Within HSE06, a neutral C vacancy (3-fold site) in PbC4O4 in I41/amd (36-atom cell) is found to have an average displacement of first-nearest-neighbor atoms away from the defect site of -0.439 angstrom and a maximum host-atom displacement Δr_max of 0.947 angstrom.
Vac(Sc)^0 in ScAs in P63/mmc (32-site supercell) was studied in r2SCAN, where its average displacement of first-nearest-neighbor atoms away from the defect site equals 0.031 angstrom and its maximum host-atom displacement Δr_max equals 0.124 angstrom.
A neutral N vacancy (site 4 of 6) in ZrTiN2 in P4mm (48-atom cell) was studied in r2SCAN, where its average displacement of first-nearest-neighbor atoms away from the defect site equals 0.036 angstrom and its maximum host-atom displacement Δr_max equals 0.108 angstrom.
Vac(Te)^0 in RbLiTe in P4/nmm (48-site supercell) was studied in HSE06, where its average displacement of first-nearest-neighbor atoms away from the defect site equals 0.017 angstrom and its maximum host-atom displacement Δr_max equals 0.034 angstrom.
Within PBEsol, Ti(Al)^0 (site 3 of 3) in TiCo3Al2 in Cmmm (36-site supercell) is found to have an average displacement of first-nearest-neighbor atoms away from the defect site of -0.010 angstrom and a maximum host-atom displacement Δr_max of 0.048 angstrom.
Vac(Ga)^0 in BaPd3Ga2 in P6/mmm (36-site supercell) was studied in r2SCAN, where its average displacement of first-nearest-neighbor atoms away from the defect site equals 0.033 angstrom and its maximum host-atom displacement Δr_max equals 0.249 angstrom.
Within PBEsol, Ag(Ca)^0 in Ca2AgGa6Sn in P-4m2 (30-site supercell) is found to have an average displacement of first-nearest-neighbor atoms away from the defect site of -0.004 angstrom and a maximum host-atom displacement Δr_max of 0.135 angstrom.
Within r2SCAN, Vac(Cl)^0 in Fr2NiCl6 in Fm-3m (36-site supercell) is found to have an average displacement of first-nearest-neighbor atoms away from the defect site of 0.183 angstrom and a maximum host-atom displacement Δr_max of 0.264 angstrom.
Within r2SCAN, a neutral Ga vacancy (5-fold site) in Y2Au4ZnGa3 in P-4m2 (30-atom cell) is found to have an average displacement of first-nearest-neighbor atoms away from the defect site of -0.271 angstrom and a maximum host-atom displacement Δr_max of 0.513 angstrom.
Within r2SCAN, a neutral Sn-on-Bi antisite in La6SnBi in P4/mmm (32-atom cell) is found to have an average displacement of first-nearest-neighbor atoms away from the defect site of -0.036 angstrom and a maximum host-atom displacement Δr_max of 0.055 angstrom.
Within r2SCAN, a neutral Cr vacancy in CrCu7 in Fm-3m (32-atom cell) is found to have an average displacement of first-nearest-neighbor atoms away from the defect site of -0.057 angstrom and a maximum host-atom displacement Δr_max of 0.057 angstrom.
Within r2SCAN, Vac(Au)^0 (2-fold site) in ScAuOSe in P21 (32-site supercell) is found to have an average displacement of first-nearest-neighbor atoms away from the defect site of 0.012 angstrom and a maximum host-atom displacement Δr_max of 0.488 angstrom.
Within r2SCAN+D3(BJ), Vac(Sn)^0 (site 4 of 4) in Sn4S7Te in Pm (24-site supercell) is found to have an average displacement of first-nearest-neighbor atoms away from the defect site of -0.009 angstrom and a maximum host-atom displacement Δr_max of 1.642 angstrom.
Si(S)^0 (site 1 of 3) in Eu2SiS4 in P21/m (28-site supercell) was studied in PBEsol, where its average displacement of first-nearest-neighbor atoms away from the defect site equals -0.042 angstrom and its maximum host-atom displacement Δr_max equals 0.173 angstrom.
Within PBEsol, Vac(Sb)^0 (next to 6 In and 2 Sb) in In6AsSb5 in Amm2 (24-site supercell) is found to have an average displacement of first-nearest-neighbor atoms away from the defect site of -0.102 angstrom and a maximum host-atom displacement Δr_max of 0.749 angstrom.
Within r2SCAN, a neutral Ir vacancy (5-fold site) in La2TiIr3Si4 in P-4m2 (30-atom cell) is found to have an average displacement of first-nearest-neighbor atoms away from the defect site of 0.167 angstrom and a maximum host-atom displacement Δr_max of 0.256 angstrom.
Vac(Hg)^0 (site 1 of 3) in MgHg3ZnTe5 in Cm (30-site supercell) was studied in r2SCAN, where its average displacement of first-nearest-neighbor atoms away from the defect site equals -0.276 angstrom and its maximum host-atom displacement Δr_max equals 0.339 angstrom.
Vac(Bi)^0 in In2SbBi in I-42d (32-site supercell) was studied in r2SCAN, where its average displacement of first-nearest-neighbor atoms away from the defect site equals -0.586 angstrom and its maximum host-atom displacement Δr_max equals 0.622 angstrom.
Vac(Zn)^0 in Rh2ZnB in P21/m (32-site supercell) was studied in r2SCAN, where its average displacement of first-nearest-neighbor atoms away from the defect site equals -0.019 angstrom and its maximum host-atom displacement Δr_max equals 0.056 angstrom.
Vac(Pd)^0 in Ca2RhPdN in P4/mmm (40-site supercell) was studied in r2SCAN (remark: doubtful: the result may have an error that comes from the set-up or the analysis), where its average displacement of first-nearest-neighbor atoms away from the defect site equals 0.017 angstrom.
Vac(Co)^0 in CaCo4P2 in P42/mnm (28-site supercell) was studied in r2SCAN (remark: doubtful), where its average displacement of first-nearest-neighbor atoms away from the defect site equals -0.002 angstrom and its maximum host-atom displacement Δr_max equals 0.123 angstrom.
Within r2SCAN, a neutral Cs vacancy in CsNa2As in Pmmn (32-atom cell) is found to have an average displacement of first-nearest-neighbor atoms away from the defect site of -0.066 angstrom and a maximum host-atom displacement Δr_max of 0.218 angstrom.
Within PBEsol, a neutral Ga-on-Hf antisite in HfZnGa6 in P4/mmm (32-atom cell) is found to have an average displacement of first-nearest-neighbor atoms away from the defect site of 0.006 angstrom and a maximum host-atom displacement Δr_max of 0.315 angstrom.
Vac(Cd)^0 (site 2 of 5) in Cd7HgS7Se in Cm (32-site supercell) was studied in r2SCAN, where its average displacement of first-nearest-neighbor atoms away from the defect site equals -0.016 angstrom and its maximum host-atom displacement Δr_max equals 0.149 angstrom.